| crystal | case | theory | remark | Hf 4f7/2 BE (vs. E$_{vac}$ of the adsorbate-free surface, one-point calibration to experiment) [eV] |
|---|---|---|---|---|
| bare monoclinic HfO2(001) | surface Hf atom (bonded to 4 O, and to Cl of the adsorbate; 0.8 Å below the adsorbate-free surface's top heavy atom) beside intact adsorbed AlMe2Cl, coverage 0.95 per nm² | HSE06 ΔSCF on r2SCAN+rVV10 geometries | its lab check passed, but had no case like this; the surface is metastable, as it has a lower form; its calibration, in a metal, may not carry over; a bond of the surface opens; less sure for a transition metal in a compound | 22.15 |